First-principles data

skutterudite rhodium triphosphide, Sb-for-P substitution (SbP), site fraction 1/24 by rMS-RPBEl => density of states N(E) averaged over approximately EF ± 0.4 eV 0.117 states/eV per atom
CuAlSe2 (copper aluminum diselenide) in P42/m, (101)-oriented surface, thickness t = 16.7 Å by PET-MAD-S 1.6 (machine-learned potential) => specific surface energy 0.37 J/m²
Cd4HgS3Te2 in Cm, (010) surface, 8.6 Å film by HISS => valence band maximum below the vacuum level 6.37 eV
ordered Sn0.75Ge0.25S0.25Se1.75 in P3m1, Br-for-Se substitution (BrSe) (site 6 of 7), site fraction 1/21 by r2SCAN+D3(BJ) => unit cell dimension a 3.756 angstrom, c lattice constant 24.75 angstrom, average bond length at the dopant site (3 nearest neighbors) 2.886 angstrom, per-atom volume change ΔV/V0 0.661 %
Ag5Al in Pmmn, neutral vacant Ag site (VAg) (site 1 of 3), supercell size: 24 atoms by r2SCAN => average outward displacement of the defect's nearest neighbors -0.037 angstrom, maximum change in position of a host atom 0.066 angstrom
WRhPtNi (100) surface in I-4m2, thickness t = 7.6 Å by r2SCAN => work function 5.06 eV
Sc5Si3 in P63/mcm, Fe-for-Si substitution (FeSi), site fraction 1/12 by HSE06 => density of states N(E) averaged over approximately EF ± 0.4 eV 0.441 states/eV per atom
VMo2TaS8 in Pmm2, neutral vacant Mo site (Va_Mo) (site 2 of 2), 24-atom cell, μi = μi(pure element) by rVV10 (remark: doubtful: the cell, or its vacuum, may be too small for this result) => defect formation enthalpy ΔHf 4.42 eV
YSc2Ni3 (110) surface in P4/mmm, thickness t = 4.5 Å by r2SCAN => work function 3.06 eV
NdPtIn (10-10) surface in P-62m, thickness t = 6.5 Å by PBEsol => work function 2.86 eV
W4B3 in C2/m by PET-OMat-S (machine-learned potential) (remark: without LO-TO splitting) => top zone-centre optical mode 739 cm^-1
Mg4NbPd5 in P4/mmm, (101) surface, 8.7 Å film by HSE06 => work function 3.75 eV
HfWTi2O8 in P-4m2, Mo-for-W substitution (MoW), site fraction 1/4 by r2SCAN => density of states N(E) averaged over approximately EF ± 0.4 eV 0.195 states/eV per atom
NbNi8, film, in (100) orientation,, thickness ≈ 11 Å, indexed as {110} in the underlying cubic cell, Pd substituted for the outermost Ni by HSEsol => calculated energy gap 0.00 eV
Sb2H8IBr in P4mm by DSH => calculated energy gap 4.71 eV
Ta2Nb2Mn in I4/mmm by PBEsol => calculated energy gap 0.00 eV
Sc3Sb2S (11-20) surface in P-3m1, thickness t = 7.8 Å by v2-sregTM => density of states N(E) averaged over approximately EF ± 0.2 eV 0.467 states/eV per atom
IrCo2Pt in P4/nmm, (100) surface, 3.7 Å film by MACE-MPA-0 (machine-learned potential) => specific surface energy 2.35 J/m²
ordered Cd0.5Zn0.5Se in Pmn21 by WC => direction-averaged hole mass mh (harmonic mean) 0.177 m₀
K4AuCuAs2 in C2/m by vdW-DF-C09 => electron effective mass m* 0.36 m₀
LaVO3 (lanthanum vanadite), film, in (100) orientation,, roughly 8 Å in thickness, outermost O sites occupied by S by PBEsol => work function 5.12 eV
Cs2MnCl4 in C2/m, Au substituting for Mn, 1 in 4 by SOGGA => cell spin magnetic moment 4.001 μB, maximum local spin moment 4.379 μB
Mg3Pb5S8 in Amm2, neutral vacant S site (VS) (site 6 of 6), supercell size: 32 atoms by EV93 => calculated widest band gap in the vicinity of the Fermi level 0.785 eV, calculated HOMO-LUMO energy gap ΔEHL 0.785 eV
Mg2AgAlS4 in I-42m, (100) surface, 8.5 Å film by HSE06 => specific surface energy 0.87 J/m²
Y2RhAl4Ge2 in I4/mmm, (100) surface, 6.2 Å film by PBEsol => specific surface energy 1.46 J/m²
VHfTaC3 in I4mm by SevenNet-l3i5 (machine-learned potential) => K0 289 GPa
CrHfCN in P3m1, neutral Cr vacancy (site 3 of 3), 48-atom cell, from the pure elements by PBEsol => defect formation enthalpy ΔHf 3.44 eV
VW4Si10 in Fmmm by r2SCAN => unit cell dimension a 4.519 angstrom, b 7.798 angstrom, c lattice constant 22.57 angstrom
RuRh5Al6 (001) surface in Immm, thickness t = 18.9 Å by r2SCAN+D3(BJ)-ATM => specific surface energy 2.49 J/m²
Li2SnO3 (lithium stannate) in Cmc21 by PBEsol => electron effective mass m* 0.44 m₀
Y3ScO6 in R-3, Ge-for-Sc substitution (GeSc) (site 1 of 2), site fraction 1/4 by PBEsol => cell spin magnetic moment 1 μB, maximum local spin moment 0.257 μB
Y4Ir7Ge6 in Im-3m, neutral Ge-on-Ir antisite (GeIr) (4-fold site), supercell size: 34 atoms by r2SCAN => average outward displacement of the defect's nearest neighbors 0.170 angstrom, maximum change in position of a host atom 0.171 angstrom